| Compound | Case | Functional | Remark | Result |
|---|---|---|---|---|
| bare (0001) face of ruthenium | HfCl4 adsorbed on a full inhibitor layer of benzenethiol (bound by PhSH → C6H5S* + ½ H2; 1.9 per nm²), 1.57 nm² periodic slab model | transition-state theory on r2SCAN+rVV10 | not checked against measurements; with estimated vibrations | log10 of the prefactor of molecular desorption in s⁻¹ (250 °C) 17.6 |
| bare (110) face of tungsten | MoOF4 adsorbed on a full inhibitor layer of aniline (bound by aniline → C6H6N* + ½ H2; 2.7 per nm²), 1.48 nm² periodic slab model | transition-state theory on r2SCAN+rVV10 | not checked against measurements; the inhibitors move aside, over an unknown barrier; with estimated vibrations | log10 of the prefactor of molecular desorption in s⁻¹ (400 °C) 18.5 |
| methylated a-SiO2 slab modeling SiOCH, bearing 2.8 Si-CH3 groups and 1.4 OH groups per nm² | H2 adsorbed on a full inhibitor layer of butanoic acid (bound by nPrCOOH + OH* → C4H7O2* + H2O; 0.7 per nm²), 1.45 nm² periodic slab model | transition-state theory on r2SCAN+rVV10 | this method missed its lab check on layers' densities and losses; one patch of a glass that a learned potential made; the slab may have a lower form | log10 of the prefactor of molecular desorption in s⁻¹ (250 °C) 12.2; log10 of the rate constant of molecular desorption in s⁻¹ (150 °C) 12.2; log10 of the rate constant of molecular desorption in s⁻¹ (250 °C) 12.2; log10 of the rate constant of molecular desorption in s⁻¹ (350 °C) 12.2; log10 of the rate constant of molecular desorption in s⁻¹ (450 °C) 12.1 |
| amorphous HfO2 surface with an OH density of 6.7 nm⁻² | (cyclopentadienyl)tris(dimethylamido)zirconium adsorbed on a full inhibitor layer of aniline (bound by aniline + OH* → C6H6N* + H2O; 4.2 per nm²), less one molecule per cell,, 1.19 nm² periodic slab model | transition-state theory on r2SCAN+rVV10 | not checked against measurements; one patch of a glass that a learned potential made; with estimated vibrations | log10 of the prefactor of molecular desorption in s⁻¹ (250 °C) 19.0 |
| AlN(0001), with NH2 on three in four of the top Al atoms and NH3 on the rest, carrying the product of N-H* + MoO2Br2 → N-MoO2Br* + HBr | H2 adsorbed, 1.00 nm² cell | transition-state theory on r2SCAN+rVV10 | not checked against measurements; the polar slab has an unscreened field; the precursor's own reaction is doubtful | log10 of the prefactor of molecular desorption in s⁻¹ (250 °C) 12.6; log10 of the rate constant of molecular desorption in s⁻¹ (150 °C) 12.7; log10 of the rate constant of molecular desorption in s⁻¹ (250 °C) 12.7; log10 of the rate constant of molecular desorption in s⁻¹ (350 °C) 12.7; log10 of the rate constant of molecular desorption in s⁻¹ (450 °C) 12.7 |
| bare Mo(110) | H2 adsorbed on a full inhibitor layer of iodoethane (bound by EtI → C2H5* + I*; 2.6 per nm²), 1.54 nm² cell | transition-state theory on r2SCAN+rVV10 | this method missed its lab check on layers' densities and losses | log10 of the prefactor of molecular desorption in s⁻¹ (250 °C) 11.7; log10 of the rate constant of molecular desorption in s⁻¹ (150 °C) 12.1; log10 of the rate constant of molecular desorption in s⁻¹ (250 °C) 12.1; log10 of the rate constant of molecular desorption in s⁻¹ (350 °C) 12.0; log10 of the rate constant of molecular desorption in s⁻¹ (450 °C) 11.9 |
| disordered RuO2 layer on Ru(0001), with 3.8 OH per nm² (a model of ruthenium's native oxide) | bis(ethylcyclopentadienyl)ruthenium adsorbed on a full inhibitor layer of aniline (bound by aniline + OH* → C6H6N* + H2O; 3.8 per nm²), 1.57 nm² cell | transition-state theory on r2SCAN+rVV10 | not checked against measurements; one patch of a glass that a learned potential made; with estimated vibrations | log10 of the prefactor of molecular desorption in s⁻¹ (250 °C) 18.2 |
| bare TiN(100) | tricarbonyl(cycloheptatriene)molybdenum adsorbed on a full inhibitor layer of bis(dimethylamino)dimethylsilane (bound by SiMe2(NMe2)2 → SiC4H12N* + C2H6N*; 1.1 per nm²), 1.78 nm² cell | transition-state theory on r2SCAN+rVV10 | not checked against measurements; with estimated vibrations | log10 of the prefactor of molecular desorption in s⁻¹ (250 °C) 20.2 |
| Si(100)-(2×1), with one H on each dimer atom, carrying the product of Si-H* + MoCp2H2 → Si-MoH2(C5H5)* + CpH | H2 adsorbed, 1.18 nm² periodic slab model | transition-state theory on r2SCAN+rVV10 | not checked against measurements; the precursor's own reaction is doubtful | log10 of the prefactor of molecular desorption in s⁻¹ (250 °C) 11.2; log10 of the rate constant of molecular desorption in s⁻¹ (150 °C) 11.9; log10 of the rate constant of molecular desorption in s⁻¹ (250 °C) 11.8; log10 of the rate constant of molecular desorption in s⁻¹ (350 °C) 11.7; log10 of the rate constant of molecular desorption in s⁻¹ (450 °C) 11.6 |
| bare Cu(111) | HfCl4 adsorbed on a full inhibitor layer of pyridine (bound by pyridine → C5H4N* + ½ H2; 4.7 per nm²), less one molecule per cell,, 1.48 nm² cell | transition-state theory on r2SCAN+rVV10 | not checked against measurements; it binds more strongly between the inhibitors; rates may be too high at low temperature; with estimated vibrations | log10 of the prefactor of molecular desorption in s⁻¹ (250 °C) 16.8; log10 of the rate constant of molecular desorption in s⁻¹ (250 °C) 10.4; log10 of the rate constant of molecular desorption in s⁻¹ (350 °C) 11.5 |
| bare (111) face of platinum | HfCl4 adsorbed on a full inhibitor layer of trimethoxy(propyl)silane (bound by Si(nPr)(OMe)3 → SiC6H15O3* + ½ H2; 1.8 per nm²), 1.67 nm² periodic slab model | transition-state theory on r2SCAN+rVV10 | not checked against measurements; with estimated vibrations | log10 of the prefactor of molecular desorption in s⁻¹ (250 °C) 17.2; log10 of the rate constant of molecular desorption in s⁻¹ (150 °C) 1.5; log10 of the rate constant of molecular desorption in s⁻¹ (250 °C) 4.5; log10 of the rate constant of molecular desorption in s⁻¹ (350 °C) 6.5 |